Relaxed structures from a DFT study of Ru on Si's site at the 30° Shockley partial in Si (Fd-3m)

They can include metastable forms and reference structures, such as a clean host or a free molecule. Learned potentials proposed many of the starting structures, and made any amorphous part.

The defect in the dipole's cell (RuSi575, charge -2), relaxed in r2SCAN:
576
Lattice="20.5541 -18.8822 0.9265 19.5229 18.8822 -0.7957 0 0 15.3992" pbc="T T T"
Si 11.99 9.039 -0.316
Si 27.57 9.815 -0.272
Si 25.386 6.67 -0.173
Si 25.362 9.018 -0.184
Si 14.228 9.83 -0.209
Si 14.246 12.203 -0.199
Si 16.552 3.535 -0.081
Si 23.232 3.527 -0.064
Si 16.5 5.893 -0.15
Si 23.176 5.881 -0.121
Si 18.726 6.671 -0.121
Si 18.705 9.028 -0.14
Si 20.93 9.808 -0.135
Si 20.937 12.165 -0.11
Si 23.158 12.95 -0.135
Si 16.493 12.965 -0.124
Si 16.546 15.326 -0.062
Si 23.194 15.307 -0.072
Si 21.023 2.741 -0.038
Si 18.793 16.111 -0.028
Si 12.383 -0.412 0.141
Si 18.925 -0.396 0.086
Si 25.554 -0.406 0.103
Si 14.554 0.391 0.071
Si 21.133 0.386 0.068
Si 27.723 0.415 0.07
Si 12.423 -2.78 0.266
Si 25.744 -2.754 0.275
Si 28.084 -6.662 0.416
Si 10.288 -6.039 0.431
Si 10.285 -3.731 0.433
Si 30.319 -5.839 0.525
Si 30.316 -3.457 0.471
Si 8.049 -6.734 0.551
Si 5.879 -2.773 0.666
Si 32.584 -2.701 0.811
Si 5.959 -0.392 0.842
Si 3.797 0.41 0.93
Si 39.541 -0.402 1.048
Si 37.344 0.397 1.083
Si 32.793 -0.353 1.223
Si 4.065 2.766 1.157
Si 6.333 3.532 1.241
Si 6.376 5.896 1.32
Si 33.1 3.597 1.413
Si 33.12 5.935 1.465
Si 8.626 6.651 1.522
Si 30.883 2.867 1.62
Si 28.705 6.693 1.589
Si 28.687 9.035 1.622
Si 10.875 9.843 1.588
Si 9.191 -0.625 1.714
Si 10.952 2.696 1.682
Si 13.136 5.885 1.683
Si 26.501 5.899 1.747
Si 15.353 9.041 1.73
Si 24.254 9.8 1.75
Si 13.175 3.52 1.765
Si 26.544 3.549 1.801
Si 19.843 5.883 1.814
Si 15.367 6.677 1.758
Si 22.061 6.664 1.804
Si 22.037 9.018 1.787
Si 17.588 9.816 1.781
Si 24.253 12.149 1.772
Si 17.602 12.176 1.803
Si 19.834 12.957 1.823
Si 17.681 2.746 1.868
Si 24.346 2.746 1.869
Si 19.899 3.527 1.875
Si 19.884 15.314 1.888
Si 22.112 16.109 1.875
Si 15.601 -0.4 2.044
Si 22.242 -0.4 2.013
Si 28.801 -0.379 2.011
Si 11.25 0.369 2.038
Si 17.807 0.392 2.009
Si 24.433 0.39 1.997
Si 17.955 -16.118 2.077
Si 20.182 -15.322 2.068
Si 20.232 -12.965 2.143
Si 20.174 -3.537 2.123
Si 15.726 -2.755 2.131
Si 22.388 -2.754 2.134
Si 15.809 -12.167 2.194
Si 22.462 -12.18 2.164
Si 15.814 -9.818 2.224
Si 22.481 -9.82 2.197
Si 18.03 -9.031 2.19
Si 24.714 -9.04 2.248
Si 18.01 -6.678 2.181
Si 24.704 -6.678 2.231
Si 13.568 -5.912 2.239
Si 20.226 -5.893 2.175
Si 13.528 -3.557 2.192
Si 26.896 -3.527 2.24
Si 11.385 -9.078 2.338
Si 26.935 -5.89 2.313
Si 9.171 -2.885 2.325
Si 29.119 -2.706 2.328
Si 30.875 0.614 2.255
Si 29.2 -9.849 2.409
Si 11.374 -6.738 2.365
Si 31.448 -6.659 2.476
Si 6.943 -5.958 2.494
Si 6.962 -3.619 2.541
Si 33.696 -5.893 2.654
Si 33.735 -3.527 2.716
Si 7.262 0.365 2.693
Si 36.007 -2.767 2.803
Si 2.724 -0.404 2.844
Si 0.535 0.4 2.886
Si 36.283 -0.411 3.008
Si 34.111 0.384 3.073
Si 7.479 2.707 3.149
Si 34.191 2.763 3.286
Si 32.023 6.71 3.413
Si 9.749 3.435 3.538
Si 29.795 3.709 3.527
Si 9.753 5.827 3.481
Si 29.782 6.018 3.536
Si 11.992 9.033 3.54
Si 11.989 6.653 3.583
Si 14.231 9.82 3.647
Si 27.582 9.806 3.574
Si 14.319 2.739 3.733
Si 27.652 2.772 3.728
Si 16.493 5.89 3.702
Si 23.181 5.885 3.73
Si 18.721 6.669 3.731
Si 25.391 6.678 3.678
Si 18.704 9.027 3.71
Si 25.366 9.027 3.666
Si 20.929 9.81 3.715
Si 14.251 12.188 3.665
Si 20.942 12.168 3.738
Si 16.494 12.96 3.733
Si 23.166 12.954 3.712
Si 21.025 2.745 3.813
Si 16.545 3.531 3.772
Si 23.233 3.53 3.79
Si 16.546 15.319 3.803
Si 23.214 15.311 3.773
Si 18.789 16.109 3.828
Si 18.944 -0.394 3.937
Si 21.141 0.391 3.929
Si 27.698 0.405 3.907
Si 21.275 -16.114 3.984
Si 16.877 -15.319 4.029
Si 23.517 -15.32 4.015
Si 19.053 -2.749 4.037
Si 12.232 -0.429 4.048
Si 25.522 -0.395 3.951
Si 14.445 0.388 3.954
Si 16.91 -12.962 4.1
Si 23.574 -12.961 4.092
Si 19.13 -12.174 4.078
Si 19.141 -9.817 4.111
Si 21.364 -9.033 4.119
Si 21.348 -6.676 4.109
Si 16.899 -5.894 4.107
Si 23.573 -5.895 4.141
Si 16.847 -3.541 4.057
Si 23.523 -3.538 4.081
Si 12.417 -2.776 4.123
Si 25.744 -2.743 4.129
Si 25.816 -12.185 4.161
Si 12.504 -9.841 4.238
Si 25.842 -9.817 4.187
Si 14.708 -9.034 4.159
Si 14.69 -6.685 4.154
Si 28.082 -9.035 4.306
Si 28.091 -6.655 4.263
Si 10.245 -5.92 4.287
Si 10.226 -3.558 4.297
Si 30.34 -3.444 4.308
Si 8.045 -6.73 4.4
Si 30.33 -5.833 4.362
Si 5.919 -2.793 4.509
Si 32.632 -2.726 4.645
Si 6.137 -0.43 4.63
Si 3.931 0.393 4.733
Si 30.939 0.612 4.718
Si 39.511 -0.404 4.929
Si 33.003 -0.394 4.987
Si 37.325 0.397 4.982
Si 4.084 2.757 4.996
Si 6.346 3.522 5.074
Si 33.136 3.608 5.241
Si 6.385 5.891 5.161
Si 33.135 5.945 5.314
Si 30.932 2.868 5.362
Si 8.63 6.651 5.367
Si 10.874 9.851 5.436
Si 10.924 2.682 5.548
Si 13.127 5.874 5.54
Si 28.695 6.726 5.499
Si 28.684 9.059 5.498
Si 13.16 3.505 5.621
Si 26.499 5.901 5.6
Si 15.36 6.668 5.612
Si 15.352 9.033 5.586
Si 22.036 9.018 5.637
Si 17.588 9.81 5.632
Si 24.251 9.802 5.6
Si 24.247 12.149 5.627
Si 29.003 -0.34 5.745
Si 17.685 2.749 5.717
Si 24.348 2.747 5.724
Si 19.901 3.53 5.727
Si 26.547 3.548 5.656
Si 19.845 5.885 5.664
Si 22.063 6.665 5.655
Si 17.606 12.17 5.656
Si 19.838 12.955 5.672
Si 19.892 15.314 5.736
Si 22.122 16.11 5.718
Si 17.829 0.396 5.845
Si 17.955 -16.115 5.938
Si 20.182 -15.317 5.924
Si 15.634 -0.399 5.858
Si 22.25 -0.397 5.877
Si 24.446 0.392 5.871
Si 20.234 -12.959 5.997
Si 15.822 -12.158 6.041
Si 22.463 -12.171 6.017
Si 22.486 -9.811 6.048
Si 18.035 -9.026 6.042
Si 18.013 -6.673 6.035
Si 20.229 -5.889 6.028
Si 13.534 -3.557 6.042
Si 20.176 -3.534 5.975
Si 15.731 -2.753 5.975
Si 22.392 -2.751 5.987
Si 11.093 0.349 5.988
Si 15.82 -9.81 6.075
Si 24.72 -9.029 6.1
Si 24.717 -6.664 6.08
Si 13.575 -5.91 6.084
Si 26.924 -3.501 6.084
Si 11.386 -9.07 6.168
Si 11.378 -6.734 6.169
Si 26.951 -5.87 6.16
Si 29.161 -2.677 6.162
Si 29.201 -9.848 6.257
Si 31.444 -6.647 6.329
Si 9.145 -2.876 6.303
Si 6.937 -5.963 6.351
Si 6.944 -3.625 6.421
Si 33.694 -5.892 6.51
Si 33.733 -3.528 6.586
Si 2.787 -0.403 6.644
Si 7.095 0.394 6.647
Si 35.999 -2.761 6.662
Si 0.597 0.4 6.701
Si 36.199 -0.397 6.889
Si 9.144 -0.622 6.959
Si 34.008 0.419 6.973
Si 7.449 2.726 7.019
Si 34.165 2.782 7.151
Si 9.745 5.835 7.335
Si 32.029 6.713 7.264
Si 9.733 3.445 7.394
Si 29.862 3.556 7.367
Si 29.826 5.909 7.375
Si 11.983 6.659 7.434
Si 11.989 9.041 7.39
Si 27.57 9.818 7.435
Si 25.385 6.676 7.529
Si 25.361 9.023 7.514
Si 14.229 9.824 7.499
Si 14.249 12.194 7.521
Si 14.332 2.739 7.58
Si 27.672 2.769 7.569
Si 16.551 3.537 7.622
Si 23.234 3.526 7.644
Si 16.499 5.894 7.553
Si 23.177 5.881 7.582
Si 18.725 6.672 7.582
Si 18.704 9.029 7.563
Si 20.93 9.81 7.567
Si 20.936 12.167 7.592
Si 16.496 12.961 7.58
Si 23.157 12.951 7.566
Si 23.192 15.308 7.63
Si 27.872 0.423 7.692
Si 21.025 2.742 7.664
Si 16.551 15.32 7.653
Si 18.798 16.111 7.675
Si 21.289 -16.114 7.829
Si 12.38 -0.411 7.844
Si 18.933 -0.393 7.8
Si 25.657 -0.381 7.765
Si 14.551 0.391 7.775
Si 21.145 0.389 7.794
Si 16.864 -15.318 7.884
Si 23.529 -15.321 7.856
Si 23.58 -12.961 7.937
Si 19.129 -12.172 7.931
Si 16.844 -3.535 7.91
Si 23.541 -3.526 7.927
Si 19.053 -2.747 7.89
Si 16.909 -12.96 7.954
Si 25.822 -12.188 8.006
Si 19.145 -9.815 7.962
Si 25.846 -9.818 8.035
Si 14.706 -9.034 8.011
Si 21.369 -9.028 7.97
Si 14.683 -6.685 8.007
Si 21.358 -6.67 7.958
Si 16.893 -5.89 7.959
Si 23.584 -5.886 7.99
Si 12.422 -2.78 7.967
Si 25.767 -2.734 7.974
Si 12.492 -9.824 8.088
Si 28.093 -6.649 8.114
Si 10.288 -6.038 8.133
Si 10.284 -3.73 8.134
Si 28.084 -9.031 8.154
Si 30.326 -5.815 8.216
Si 30.336 -3.421 8.167
Si 8.048 -6.732 8.253
Si 5.878 -2.774 8.367
Si 32.617 -2.699 8.503
Si 5.954 -0.392 8.543
Si 3.791 0.411 8.632
Si 39.568 -0.404 8.745
Si 37.384 0.396 8.791
Si 32.892 -0.361 8.877
Si 4.064 2.766 8.857
Si 6.332 3.533 8.941
Si 6.377 5.899 9.019
Si 33.114 3.606 9.117
Si 33.136 5.941 9.168
Si 8.625 6.655 9.221
Si 30.914 2.854 9.315
Si 28.712 6.698 9.317
Si 28.69 9.038 9.33
Si 10.872 9.861 9.287
Si 9.187 -0.625 9.415
Si 10.951 2.697 9.382
Si 13.135 5.886 9.384
Si 26.509 5.899 9.437
Si 15.352 9.041 9.438
Si 13.174 3.521 9.466
Si 26.558 3.552 9.499
Si 19.844 5.883 9.515
Si 15.366 6.677 9.462
Si 22.063 6.664 9.506
Si 22.038 9.018 9.488
Si 17.587 9.817 9.484
Si 24.255 9.8 9.451
Si 24.253 12.148 9.473
Si 17.601 12.177 9.51
Si 19.833 12.958 9.526
Si 17.683 2.747 9.569
Si 24.367 2.743 9.566
Si 19.902 3.528 9.577
Si 19.883 15.316 9.594
Si 22.111 16.11 9.578
Si 15.601 -0.399 9.747
Si 22.324 -0.389 9.714
Si 28.938 -0.331 9.69
Si 11.246 0.369 9.739
Si 17.806 0.393 9.714
Si 24.551 0.392 9.709
Si 17.961 -16.117 9.784
Si 20.186 -15.32 9.768
Si 20.236 -12.962 9.846
Si 20.19 -3.528 9.822
Si 15.726 -2.754 9.832
Si 22.409 -2.744 9.835
Si 15.82 -12.157 9.895
Si 22.466 -12.176 9.865
Si 15.822 -9.809 9.924
Si 22.486 -9.815 9.898
Si 18.037 -9.023 9.89
Si 24.718 -9.033 9.948
Si 18.019 -6.67 9.881
Si 24.714 -6.669 9.93
Si 13.57 -5.91 9.942
Si 20.236 -5.884 9.875
Si 13.528 -3.556 9.893
Si 26.919 -3.511 9.937
Si 31.028 0.613 9.915
Si 11.387 -9.073 10.045
Si 26.944 -5.876 10.012
Si 9.17 -2.885 10.026
Si 29.137 -2.671 10.027
Si 29.2 -9.843 10.108
Si 11.375 -6.735 10.068
Si 31.442 -6.634 10.181
Si 6.943 -5.959 10.197
Si 6.961 -3.62 10.243
Si 33.691 -5.87 10.361
Si 33.717 -3.5 10.441
Si 7.258 0.366 10.393
Si 36.001 -2.758 10.507
Si 2.72 -0.403 10.551
Si 0.529 0.4 10.599
Si 36.314 -0.41 10.707
Si 34.151 0.372 10.765
Si 7.478 2.708 10.849
Si 34.186 2.745 10.991
Si 32.024 6.701 11.116
Si 9.748 3.437 11.237
Si 9.752 5.83 11.18
Si 29.801 5.967 11.242
Si 11.989 9.041 11.237
Si 29.843 3.647 11.266
Si 11.986 6.659 11.281
Si 14.226 9.831 11.35
Si 27.585 9.801 11.282
Si 14.319 2.739 11.432
Si 27.67 2.793 11.414
Si 16.494 5.889 11.403
Si 23.187 5.88 11.428
Si 18.722 6.669 11.431
Si 25.399 6.67 11.376
Si 18.704 9.028 11.41
Si 25.369 9.02 11.364
Si 20.93 9.81 11.415
Si 14.241 12.203 11.37
Si 20.942 12.168 11.439
Si 16.487 12.967 11.436
Si 23.166 12.953 11.413
Si 21.035 2.743 11.51
Si 16.545 3.53 11.472
Si 23.246 3.525 11.486
Si 16.536 15.327 11.506
Si 23.214 15.311 11.474
Si 18.78 16.112 11.531
Si 18.965 -0.394 11.628
Si 21.171 0.39 11.614
Si 21.273 -16.114 11.687
Si 16.863 -15.32 11.728
Si 23.515 -15.32 11.716
Si 19.059 -2.749 11.734
Si 12.229 -0.429 11.747
Si 25.7 -0.367 11.671
Si 14.442 0.388 11.653
Si 27.91 0.468 11.656
Si 16.91 -12.966 11.803
Si 23.573 -12.961 11.793
Si 19.128 -12.173 11.78
Si 19.143 -9.816 11.812
Si 21.367 -9.028 11.819
Si 21.357 -6.669 11.808
Si 16.901 -5.894 11.806
Si 23.584 -5.884 11.84
Si 16.851 -3.54 11.756
Si 23.55 -3.521 11.779
Si 12.416 -2.776 11.823
Si 25.779 -2.728 11.834
Si 25.815 -12.184 11.861
Si 12.507 -9.85 11.939
Si 25.842 -9.817 11.887
Si 14.709 -9.037 11.86
Si 14.692 -6.687 11.854
Si 28.081 -9.03 12.005
Si 28.089 -6.651 11.965
Si 10.245 -5.92 11.989
Si 10.226 -3.558 11.997
Si 30.319 -3.409 12.028
Si 8.046 -6.733 12.103
Si 30.317 -5.804 12.068
Si 5.919 -2.792 12.21
Si 32.577 -2.611 12.325
Si 6.134 -0.429 12.332
Ru 30.655 0.343 12.271
Si 3.927 0.393 12.438
Si 39.492 -0.402 12.644
Si 32.818 -0.219 12.607
Si 37.3 0.398 12.699
Si 4.083 2.758 12.697
Si 6.346 3.523 12.774
Si 33.03 3.512 12.931
Si 6.385 5.891 12.86
Si 30.887 2.494 13.021
Si 33.1 5.869 13.009
Si 8.63 6.653 13.066
Si 10.872 9.858 13.134
Si 10.924 2.683 13.246
Si 13.126 5.875 13.236
Si 28.709 6.698 13.195
Si 28.69 9.037 13.199
Si 13.159 3.506 13.319
Si 26.505 5.893 13.3
Si 15.36 6.669 13.31
Si 22.065 6.663 13.35
Si 15.351 9.034 13.283
Si 22.037 9.016 13.335
Si 17.587 9.812 13.331
Si 24.254 9.797 13.299
Si 24.249 12.145 13.326
Si 17.688 2.747 13.414
Si 24.359 2.744 13.422
Si 19.904 3.528 13.421
Si 26.556 3.543 13.35
Si 19.847 5.883 13.361
Si 17.605 12.173 13.353
Si 19.837 12.956 13.371
Si 19.89 15.315 13.434
Si 22.121 16.11 13.418
Si 17.832 0.394 13.531
Si 24.481 0.388 13.541
Si 17.944 -16.114 13.638
Si 20.173 -15.32 13.625
Si 15.636 -0.4 13.55
Si 22.275 -0.399 13.56
Si 20.229 -12.963 13.697
Si 15.788 -12.195 13.74
Si 22.458 -12.176 13.717
Si 22.481 -9.817 13.748
Si 18.023 -9.04 13.741
Si 18.008 -6.683 13.733
Si 20.226 -5.894 13.725
Si 13.535 -3.56 13.741
Si 20.179 -3.537 13.671
Si 15.732 -2.755 13.672
Si 22.396 -2.753 13.681
Si 29.049 -0.312 13.739
Si 11.094 0.35 13.687
Si 15.806 -9.838 13.773
Si 24.713 -9.037 13.799
Si 24.709 -6.676 13.781
Si 13.574 -5.913 13.783
Si 26.918 -3.523 13.794
Si 11.386 -9.078 13.867
Si 11.378 -6.74 13.868
Si 26.938 -5.885 13.864
Si 29.133 -2.674 13.905
Si 29.2 -9.845 13.955
Si 31.437 -6.639 14.023
Si 9.145 -2.875 14.003
Si 6.937 -5.963 14.05
Si 6.945 -3.625 14.12
Si 33.676 -5.85 14.202
Si 33.696 -3.468 14.255
Si 2.781 -0.403 14.349
Si 7.098 0.395 14.346
Si 35.974 -2.746 14.359
Si 0.588 0.399 14.408
Si 36.116 -0.381 14.594
Si 9.147 -0.622 14.658
Si 33.893 0.434 14.653
Si 7.45 2.726 14.719
Si 34.14 2.783 14.839
Si 29.877 3.464 14.995
Si 9.746 5.835 15.033
Si 32.012 6.685 14.952
Si 9.734 3.446 15.093
Si 29.824 5.84 15.067
Si 11.984 6.658 15.131
Si 14.333 2.739 15.277
Si 27.662 2.765 15.284
Si 21.285 -16.114 15.528
Si 16.844 -15.323 15.583
Si 23.526 -15.323 15.556
Si 23.578 -12.964 15.636
Si 19.119 -12.179 15.629
Si 16.841 -3.54 15.607
Si 23.524 -3.541 15.629
Si 19.05 -2.751 15.584
Si 16.897 -12.969 15.65
Si 25.82 -12.193 15.706
Si 19.138 -9.822 15.661
Si 25.842 -9.824 15.734
Si 14.698 -9.048 15.707
Si 21.361 -9.036 15.669
Si 14.679 -6.695 15.705
Si 21.348 -6.679 15.657
Si 16.889 -5.897 15.656
Si 23.572 -5.898 15.689
Si 12.486 -9.846 15.784
Si 28.08 -9.04 15.855
